Computed values

With HSE06-D3(BJ)//r2SCAN+rVV10, we obtain for the reaction N-H* + Mo(NtBu)2(NMe2)2 → N-Mo(NtBu)(NHtBu)(NMe2)2* (Mo(NtBu)2(NMe2)2 = bis(tert-butylimido)bis(dimethylamido)molybdenum) on AlN(0001), with NH2 on three in four of the top Al atoms and NH3 on the rest (1.00 nm² cell) (remark: r2SCAN+rVV10 missed its lab check on barriers; a lower path may exist; crowded by its periodic images; the polar slab has an unscreened field; the saddle may be that of another motion) an E$_{TS}$ − E$_{IS}$, with the adsorbed state as initial state (IS) of 2.20 eV and an E$_{TS}$ relative to the separated reactants of 1.18 eV.
Calculations on wurtzite AlN with Mg on 8.33% of the cation sites and Hf on 8.33% of the cation sites ((0001) film at -3% biaxial strain, one quasi-random Al40Mg4Hf4N48 cell) with r2SCAN+rVV10 yield a density ρ of 4.239 g/cm^3, an effective polar phonon frequency for E ⊥ c of 681 cm-1 and an effective polar phonon frequency along c of 596 cm-1.
Calculations on a Co interstitial defect ($\mathrm{Co_{i}}$) in zirconium boride (ZrB$_{2}$) (P6/mmm) with RPBE on r2SCAN geometries (remark: not checked against measurements; may not be converged with the cell's size; it pushes an atom of B off its site) yield a dissolution energy of Co, referenced to bulk Co of 6.01 eV.
Calculations on an O atom (bonded to 4 Zn; 3.58 Å from the defect) at an O vacancy holding two H (charge 0; as two H on metals; the missing O was bonded to 4 Zn; nearest metals Zn at 1.7 Å, Zn at 1.8 Å, Zn at 2.8 Å, Zn at 2.9 Å and Zn at 3.7 Å) in non-crystalline Ga-Zn oxide of metal composition Ga:Zn = 1:5 with LAK on r2SCAN geometries (remark: such values missed their lab check; a learned potential made the glass) yield a ¹⁷O QCC (C_Q) of 1.52 MHz.
Calculations on one H2O molecule in Si$_{30}$C$_{10}$O$_{55}$H$_{30}$ model of organosilicate glass (SiCOH) with a methyl-to-silicon ratio of 1:3 (solute at rest in its lowest-energy site in one amorphous cell, centred 2.68 Å from the nearest atom of the solute-free host, minimum solute–host separation r(H–O) = 2.14 Å) with r2SCAN+rVV10 (remark: the glass is a bond-switching model) yield an ω$_{harm}$ of the guest (7th highest mode, fixed host) of 110 cm-1, an ω$_{harm}$ of the guest (8th highest mode, fixed host) of 90 cm-1 and an ω$_{harm}$ of the guest (9th highest mode, fixed host) of 60 cm-1.
Calculations on an ordered monolayer of the amine C10H6F17N (R-NH2 → RNH2*, R = 1H,1H,2H,2H-perfluorodecyl) on (110) face of bare tungsten (areal density 2.36 nm⁻², 1-molecule supercell) with optB88-vdW on rev-vdW-DF2 geometries (remark: this kind of calculation missed its lab check; such changes were mostly too negative; noisy by about 0.05 eV) yield a work function shift ΔΦ on coating of -1.28 eV.
With DFT (r2SCAN), we obtain for a Ga atom (bonded to 4 O; 3.20 Å from the defect) at an O vacancy holding one H (charge -1; as H on metal; the missing O was bonded to 3 In and 1 Zn; nearest metals Zn at 1.6 Å, In at 2.0 Å, In at 2.3 Å, In at 2.5 Å and Ga at 3.6 Å) in amorphous InGaZnO4 (remark: such values missed their lab check; a learned potential made the glass; metals trap two of the electrons, and in HSE06 such forms are almost never as stable as charge +1) a ⁷¹Ga quadrupole coupling constant (C_Q) of -12.2 MHz and an EFG asymmetry parameter η of 0.53.
Calculations on Si substituting for Ti at the coincidence interface of C54 TiSi2(001) with Si-terminated 3C-SiC(111) (one antisite defect in every 0.59 nm², 3:7 surface cells coincident, 10.7° twist, SiC lattice strained by 1.6% and 1%, axes ordered from a (shortest) to c (longest)) with RPBE (remark: not checked against measurements; an idealized interface, with no sites tried inside the SiC; the antisite atom relaxes over 1 Å off that site) yield a solute segregation energy to the energetically preferred site from a substitutional site in bulk TiSi$_{2}$ (negative if bound) of -2.31 eV.
Calculations on a vacancy of In in zinc-blende InP (F-43m) (charge 0, spin 1/2, about Cs symmetry, nucleus: P with 3 P at 2.25 Å, part of the defect, 5.2 Å from the atom with the most spin) with r2SCAN on HSE06 geometries (remark: a lower, rearranged state exists; the state is in doubt; rough, as it's sensitive to the k-mesh; the isotropic part lacks core polarization) yield an isotropic ³¹P hyperfine coupling constant of 2.53 MHz and a dipolar ³¹P hyperfine coupling T (A∥ = A$_{iso}$ + 2T) of 0.65 MHz.
With ωB97M(2)//PBE0-D3(BJ), we obtain for the gas-phase reaction TaF4(NEt2) → TaF4 + NEt2 (remark: not checked against measurements) a bond dissociation enthalpy, ΔH_298 of 368.5 kJ mol⁻¹.
With DFT (r2SCAN), we obtain for an In atom (neighbours O at 2.00, 2.11, 2.20 and 2.23 Å; H at 1.84 Å; nearest metal Zn at 3.17 Å; 1.84 Å from the defect) at an O vacancy holding two H (charge +2; as one H on metal and a hydroxyl; the missing O was bonded to 4 In; nearest metals In at 1.9 Å, In at 2.2 Å, In at 2.3 Å, In at 2.3 Å and Zn at 3.5 Å) in amorphous In-Zn oxide (In:Zn = 1:1) (remark: such values missed their lab check, which had only other elements; a learned potential made the glass) a ¹¹⁵In NMR quadrupolar coupling parameter C_Q of -193 MHz and an EFG asymmetry parameter η of 0.33.
Calculations on the initial uptake of (cyclopentadienyl)trimethoxohafnium with no inhibitor on native copper oxide, modeled as Cu$_{2}$O(100) with 5.6 bridging OH groups per nm², versus amorphous SiO$_{2}$ with 4.1 OH groups per nm² (gas-phase precursor at a pressure of 10 Pa) with transition-state theory on HSE06-D3(BJ)//r2SCAN+rVV10 (no better than guessing on published processes) (remark: r2SCAN+rVV10 missed its lab check on sticking probabilities; first steps on ideal surfaces, not a film's selectivity; one patch of a glass that a learned potential made; the slab has a lower form; this approach missed its lab check on selectivity) yield a decades of uptake selectivity, oxidised Cu over SiO$_{2}$, at 150 °C of 0.0, a decades of uptake selectivity, oxidised Cu over SiO$_{2}$, at 250 °C of 0.0 and a decades of uptake selectivity, oxidised Cu over SiO$_{2}$, at 350 °C of 0.3.
Calculations on the aqueous cleavage of the Al-O bond of Al(OH)2(H2O)-OAl(OH)2(H2O) (a cluster model of Al2O3) by HCl (3 further explicit waters, etchant at 1 mol/L, its parts already together, a path on which the metal first binds the new group) with ωB97M-V/C-PCM//B3LYP-D4 (remark: this method missed its lab check; the change with temperature is unreliable; the metal has fewer neighbors than in many solids, so may react far more easily than its film; the metal may hold too few waters; ωB97M-V's barriers on metals are below measured ones; forms with a further bridge, which can be much lower, were left out) yield a per-bond log10 TST rate (rate in s⁻¹) for 1 M preassociated etchant at T = 80 °C of 3.8.
Calculations on decomposition of adsorbed CCN to adsorbed CN and adsorbed atomic carbon on the Ru(0001) surface with RPBE//rev-vdW-DF2 yield an activation barrier relative to the adsorbed reactant of 1.12 eV.
Calculations on fcc Ir(111) capped with a thin melt-quenched TiN layer (areal atomic density of layer 45 nm⁻², 2 samples averaged, 102 Å² periodic surface cell) with r2SCAN + Boltzmann transport (remark: this method missed its lab check; a learned potential made the layer; so thin a layer can crystallize, which makes the result depend on the cell) yield a surface diffuseness 1 − p (0 = fully specular) of 0.689 and a slope of film resistivity versus inverse thickness per surface, thick-film limit of 4.04 μΩ cm nm.
With ωB97X-D3(BJ), we obtain for gaseous MgH(OEt)⁺ (doublet, cation of: ethoxohydridomagnesium) a Mg–H distance (center to ligand) of 1.655 Å, a distance between the magnesium and oxygen atoms of 1.968 Å and a ∠H–Mg–O of 179 °.
Calculations on an O atom (bonded to 3 In; to 4 In without the defect; 3.96 Å from the defect) at interstitial H (charge -1; as a hydroxyl; nearest metals Ga at 2.3 Å, In at 2.5 Å, In at 2.5 Å, In at 2.8 Å and Ga at 2.9 Å) in amorphous indium gallium zinc oxide with an atomic ratio of In:Ga:Zn = 3:1:1 with HSE06 on r2SCAN geometries (remark: such values missed their lab check; a learned potential made the glass; it may ionize in a larger cell; metals trap two of the electrons, and in HSE06 such forms are almost never as stable as charge +1; includes a lasting rearrangement of the glass) yield a ¹⁷O QCC (C_Q) of 4.08 MHz.
Calculations on the gas-phase reaction TiCp2(NMe2)2 → TiCp2H(NMe2) + MeN=CH2 with transition-state theory on ωB97M(2)//PBE0-D3(BJ) (remark: not checked against measurements) yield a log10 k∞ (s⁻¹) at 200 °C of -10.0, a log10 k∞ (s⁻¹) at 300 °C of -6.0 and a log10 k∞ (s⁻¹) at 400 °C of -3.3.
With PBEsol + Kubo-Greenwood, we obtain for random substitution of silicon by vanadium in vanadium silicide (VSi$_{2}$) (P6$_{2}$22) (Si-site fraction 9%, overall site fraction 5.8/100, no phonons, direction-averaged) (remark: not checked against measurements; the host has few or slow carriers, so it may be off severalfold) a ρ$_{res}$ of 168 micro-ohm cm and a ratio of residual resistivity ρ$_{0}$ to defect content of 29 μΩ cm per % of sites.
With DFT (r2SCAN), we obtain for ordinary oxygen site in the vicinity of the interface of amorphous HfO$_{2}$ on amorphous InGaZnO$_{4}$ (2.0 Å into the amorphous InGaZnO4 from interface 2, total charge +1, reaction: O-H → H on another O, sought towards the channel's middle) (remark: one path at one site in one model; may include a change elsewhere in the stack; more than one step, with one saddle converged; only H's modes are counted; not checked against measurements) a ZPE correction to E$_{a}$,fwd with ordinary hydrogen (protium) of -0.105 eV, a ZPE correction to the forward barrier (D) of -0.075 eV, a ΔZPE‡_rev (H) of -0.139 eV, a ΔZPE‡_rev (D) of -0.099 eV, a reaction ZPE change, products minus reactants, with ¹H of 0.034 eV and a ZPE correction to the reaction energy (D) of 0.024 eV.
Calculations on a freestanding (111)-oriented monoclinic Hf$_{0.5}$Zr$_{0.5}$O$_{2}$ (P21/c) thin film with a thickness of 5 cation layers (alternating Hf and Zr planes, 3 H$_{2}$O adsorbed per 49 Å² cell on each surface) with r2SCAN+rVV10 (remark: not checked against measurements; sensitive to the arrangement of H) yield an average M–O_3c bond length at the higher-vacuum-level surface of 2.12 Å, an average net Bader charge of O with 3 cation neighbors at the face with the higher E$_{vac}$ of -1.31 e, an average M–O_4c bond length at the higher-vacuum-level surface of 2.18 Å, an average net Bader charge of O with 4 cation neighbors at the face with the higher E$_{vac}$ of -1.36 e, a mean bond distance of OH attached to 1 cation on the side with the higher vacuum level of 2.09 Å and an average Bader charge of OH bonded to 1 cation on the surface with the higher vacuum level of -0.68 e.
With DFT (r2SCAN), we obtain for a Zn atom (bonded to 4 O; 2.78 Å from the defect) at interstitial H (charge +1; as a hydroxyl; nearest metals In at 2.5 Å, In at 2.7 Å, In at 2.7 Å, Zn at 2.8 Å and Zn at 3.0 Å) in amorphous In-Ga-Zn oxide (In:Ga:Zn = 5:1:6) (remark: such values missed their lab check; a learned potential made the glass) a ⁶⁷Zn quadrupolar coupling constant C_Q of 23.9 MHz and an EFG asymmetry parameter η of 0.31.
With r2SCAN with HSE06 band edges, we obtain for a Si interstitial defect ($\mathrm{Si_{i}}$) in hexagonal La$_{2}$O$_{3}$ (remark: a lower state may be missing) a zero-phonon line (ZPL) for hole capture at q = 0 of 3.80 eV, a reorganization energy for hole capture by the q = 0 defect of 0.83 eV, a ⟨ħω⟩ (h⁺ capture, initial q = 0) of 56 meV, a classical barrier ΔE$_{b}$ for non-radiative hole capture in the 0 charge state of 2.66 eV and an emission bandwidth at room temperature for hole capture by a center of charge 0 of 0.57 eV.
Calculations on migration of the He interstitial in Al$_{3}$Sc intermetallic (Pm$\bar{3}$m) (highest saddle point along the three-dimensional migration path, He adjacent to 1 Sc and 2 Al) with DFT (r2SCAN) yield a partial charge on helium from Bader analysis of -0.21 e and a QTAIM atomic basin volume of He of 4.6 Å^3.
With r2SCAN+rVV10, we obtain for a surface O atom (bonded to H and 2 Hf, and to Sn of the adsorbate; 0.1 Å above the adsorbate-free surface's top heavy atom) beside the adsorbed product of the step O-H* + Sn(NMe2)4 → O-Sn(NMe2)3* + HNMe2 on OH-terminated m-HfO$_{2}$(001) (7.6 bridging OH nm⁻²) (surface coverage 0.95 nm⁻²) (remark: the product may have lower forms) a bond distance R(O–H) of 0.96 Å, a d$_{min}$(O–Hf) of 2.18 Å, a maximum O–Hf bond length of 2.34 Å and a surface–adsorbate O–Sn bond length of 2.20 Å.
With transition-state theory on HSE06-D3(BJ)//r2SCAN+rVV10 with a CCSD(T) cluster correction, we obtain for the etch step (*Si)(*SiH)2SiH + HBr(g) → (*SiH)2SiHBr + *SiH (HBr breaking the Si-Si back bond) on Si(110), with one H on each top Si atom (1.25 nm² cell) (remark: r2SCAN+rVV10 missed its lab check on barriers) a base-10 logarithm of the reaction rate in s⁻¹ per unoccupied site, starting from the gaseous reactant at 1 Torr and 25 °C of -34.3, a base-10 logarithm of the reaction rate in s⁻¹ per unoccupied site, starting from the gaseous reactant at 1 Torr and 250 °C of -18.3, a base-10 logarithm of the reaction rate in s⁻¹ per unoccupied site, starting from the gaseous reactant at 1 Torr and 600 °C of -9.6, a log10 of the forward rate constant (s⁻¹) at 25 °C, starting from the adsorbed reactant of -27.3 and a log10 of the forward rate constant (s⁻¹) at 250 °C, starting from the adsorbed reactant of -10.4.
With B2GP-PLYP-D3(BJ)//ωB97X-D3(BJ), we obtain for gaseous TiCl(NH2)2⁻ (triplet, anion of: diamidochlorotitanium) (remark: the singlet is spin-contaminated, so the true gap may differ much; a ground state's spin is unsure) an E(singlet) − E(triplet) of 0.20 eV.
Calculations on the gas-phase dissociation In(dmp)⁺ → In + dmp⁺ (rearranged) (dmp: 3-dimethylaminopropyl) with ωB97M-V//ωB97X-D3(BJ) (remark: not checked against measurements) yield a dissociation energy D_0 of 1.06 eV.
With optB88-vdW//rev-vdW-DF2, we obtain for the cleavage of cyclo[CH(SiH$_{3}$)CHCHCHCH]* into C5H5* and SiH$_{3}$* on the Si-terminated (10$\bar{1}$1) facet of hexagonal-phase MoSi$_{2}$ (remark: the same calculation in rev-vdW-DF2 missed its lab check; the surface itself rearranges) an activation barrier relative to the adsorbed reactant of 1.51 eV and an apparent activation energy relative to the gas-phase reactant of 0.30 eV.
Calculations on the reaction Ru(EtCp)(NC4H4) → RuC11H13N(H)* (in which the surface's O-H bond parts, with what it took from the surface in brackets; Ru(EtCp)(NC4H4) = (ethylcyclopentadienyl)(pyrrolyl)ruthenium) on amorphous MoO3 with 4.1 OH per nm² (a model of molybdenum's native oxide) (1.46 nm² cell) with optB88-vdW//r2SCAN+rVV10 (remark: not checked against measurements; one patch of a glass that a learned potential made) yield a reaction energy to the adsorbed products, relative to the separated reactants of -2.00 eV.
Calculations on O at an interstitial site in amorphous In-Ga-Zn oxide (In:Ga:Zn = 1:4:1 at. ratio) (at a site where it rests at charge 0 as a peroxide ion, with O bonded to Ga at 1.91 Å, Zn at 1.94 Å, and O bonded to Ga at 1.86 Å, In at 2.26 Å) with hybrid DFT (HSE06) (remark: a learned potential made the glass; not checked against measurements, and a related check on crystals missed; a single hole may be bound too weakly; one site in one model; includes a lasting rearrangement of the glass) yield an effective electron correlation energy (U) of -1.01 eV.
With DFT (r2SCAN), we obtain for the intrinsic stacking fault on (111) in a random fcc Ag0.75Zn0.25 alloy (without segregation) (remark: rough) a dilatation normal to the fault of 0.03 Å.